At the vdW-DF3-opt2 level, PtHf₂Se₄TeS (space group #8) shows a theoretical band gap of 0.28 eV.
According to HSEsol+SOC, NiBaGe₂ (space group #166) has a theoretical band gap of 0.00 eV.